Calculated properties

At the PBE+D3(BJ) level, a sheet of HfZr2SnS8 (Cm) (1 layer) shows an electron effective mass of 0.36 m_e. At the PBE level, Rb2SnI6 (Fm-3m) (remark: doubtful) shows a shear modulus (Hill average) of 2.96 GPa, a Young's modulus (Hill average) of 8.03 GPa, an elastic constant C11 of 10.79 GPa, an elastic constant C12 of 8.43 GPa, an elastic constant C44 of 5.39 GPa and a Poisson's ratio (Hill average) of 0.355. According to PBEsol, a (110) slab of rutile titania (P4_2/mnm, tetragonal) (film thickness 13.0 Å) has a surface energy of 0.55 J/m2. Experiment gives TiO2 (rutile, P42/mnm) a mean surface energy of 2.2 J/m² (anhydrous surface). At the PBEsol level, a (110) slab of L10 FeNi (P4/mmm, tetragonal) (film thickness 5.2 Å) shows a density of states within about 0.2 eV of the Fermi level of 1.002 states/eV per atom, a spin polarisation near the Fermi level of -61.29 % and a largest spin moment on one atom of 2.907 μB.